PBEsol on HSE06 geometries run on amorphous Al2O3/amorphous SiO2 heterostructure, model's 15 O atoms bonded to two Al and one Si in the amorphous SiO2 in a stack (remark: atoms' shifts narrowly missed their lab check; one small model of the interface; includes this model's interface dipole) finished: mean initial-state ΔBE(O 1s) relative to the a-Al2O3 interior average = 0.64 eV, minimum initial-state O 1s core-level shift relative to the mean line inside the amorphous Al2O3 = -0.01 eV, highest initial-state O 1s binding energy shift with respect to the average inside the a-Al2O3 = 1.59 eV
DFT-r2SCAN run on amorphous InGaZnO4, Ga atom (bonded to 4 O; 2.33 Å from the defect) at interstitial H (charge +1; as a hydroxyl; nearest metals Ga at 2.3 Å, Zn at 2.5 Å, Zn at 2.5 Å, In at 2.6 Å and Zn at 2.7 Å) (remark: not checked against measurements; a learned potential made the glass; without the cell's charged background, about 0.2 eV higher per unit of positive charge; with the core hole its sign may differ) finished: initial-state contribution to the Ga 1s binding energy shift from the average over Ga atoms in the defect-free film = 0.16 eV, initial-state chemical shift of the Ga 1s XPS binding energy from the same atom's defect-free value = 0.15 eV
rev-vdW-DF2 run on Al(CH3)2Cl/Cu(111) adsorption system finished: adsorption-induced change in zero-point energy = 0 eV, net atoms-in-molecules (AIM) charge of the adsorbate = 0.01 e, Δφ on adsorption at 0.9 nm² per adsorbate = -0.03 eV, highest unscaled harmonic adsorbate frequency ω_max = 3008 cm-1
r2SCAN+rVV10 run on one Au atom on suspended single-layer 1H-MoS2 with one O substituting for S on the upper side, at the transition state for passing through finished: z − z_mid, with z_mid the mid-plane of the sheet = -0.10 Å, q_Bader(Au) = -0.15 e, Hirshfeld-partitioned spin magnetization on Au = 0.07 μ_B, total magnetization = 1 μ_B, shortest Au–S distance d_min = 2.33 Å, shortest Au–Mo distance d_min = 2.44 Å
r2SCAN+rVV10 run on Ga(NEt2)3 adsorbed on hydroxylated α-Al2O3(0001), with 15.3 bridging OH per nm², coverage 0.73 per nm², intact (remark: a bond of the surface opens) finished: surface distortion energy = 0.92 eV, adsorbate deformation energy = 1.36 eV, interaction energy between the deformed adsorbate and the deformed surface = -3.62 eV, E_ads,nl (nonlocal dispersion part of the adsorption energy) = -1.02 eV
r2SCAN ΔSCF run on 4H-SiC [P6_3mc, hexagonal], H–B complex (H_i–B_Si), 4H polytype, charge 0, on the Si site with 4 C at 1.89 to 1.90 Å, atom: C with 1 B at 1.65 Å and 3 Si at 1.90 to 1.92 Å, 1.6 Å from the defect (remark: such values missed their lab check) finished: C 1s XPS chemical shift vs. the equivalent site in the defect-free crystal = 0.15 eV, C 1s XPS chemical shift vs. the mean of all carbon sites in the defect-free crystal = 0.18 eV, C 1s initial-state CLS vs. the equivalent site in defect-free bulk = 0.18 eV, final-state contribution to the C 1s core-level shift relative to the same site in the perfect crystal = -0.03 eV
PBE0-D3(BJ) on r2SCAN+rVV10 geometries run on hydrogenated amorphous silicon carbonitride (SiCN:H) with 39% H (modelled as Si36N22C28H54), reaction Si-H + HCl → Si-Cl + H2 of one molecule with one Si-H bond, lowest found in a search over such bonds (remark: barely checked against measurements; the glass is a bond-switching model; probably about 0.2 eV too low, to judge by coupled cluster on molecules) finished: reaction barrier measured from the free molecule and the empty glass = 0.57 eV
RPBE-D3//r2SCAN+rVV10 run on octafluorocyclobutane adsorbed on amorphous SiO2 with 4.1 OH per nm², coverage 0.69 per nm², intact (remark: the same calculation in r2SCAN+rVV10 missed its lab check; one small patch, and a learned potential made the glass; the surface is metastable, as it has a lower form) finished: adsorption energy E_ads (negative = exothermic) = -0.35 eV
HSE06 on r2SCAN geometries run on amorphous In-Ga-Zn-O (In:Ga:Zn = 5:1:6), O atom (bonded to 3 In and 1 Zn; 3.00 Å from the defect) at an O vacancy holding one H (charge -1; as H on metal; the missing O was bonded to 2 In and 2 Zn; nearest metals In at 1.6 Å, In at 1.9 Å, In at 2.5 Å, Zn at 2.5 Å and Zn at 2.8 Å) (remark: such values missed their lab check; a learned potential made the glass; it may ionize in a larger cell; metals trap two of the electrons, and in HSE06 such forms are almost never as stable as charge +1; includes a lasting rearrangement of the glass; the sign means little, as η is near 1) finished: nuclear quadrupole coupling constant C_Q of ¹⁷O = 2.60 MHz
scalar-relativistic MP2 run on free pair of neutral zirconium and tantalum atoms, lowest electronic state found, relative to the separate atoms (remark: not checked against measurements; lacks spin-orbit coupling, which matters here) finished: interaction potential at an internuclear distance of 1.1 Å = 130.1 eV, interaction potential at an internuclear distance of 1.2 Å = 79.33 eV, interaction potential at an internuclear distance of 1.3 Å = 47.37 eV
r2SCAN with HSE06 band edges run on zinc-blende AlAs [F-43m, cubic], Al-site W (remark: spin-orbit coupling matters here, and is left out; less sure for a partly filled d or f shell; a charge may not be stable) finished: (1-/0) acceptor level above the valence band = 2.06 eV, (1-/0) acceptor level below the conduction band = 0.02 eV
r2SCAN+rVV10 run on polar o-Hf0.5Zr0.5O2 co-doped with cation-site La (12.5%) and anion-site F (6.25%), stress-free, one quasi-random Hf14Zr14La4O60F4 cell, uniform polarization reversal with oxygen crossing the cation planes, through Pbcm (remark: not checked against measurements) finished: switching barrier E_b = 147.3 meV per formula unit, energy offset of the reversed-polarization state from the starting state, without dopant migration = 19.0 meV per formula unit, spontaneous polarization P_s (half the switched charge along c) = 67.3 μC/cm2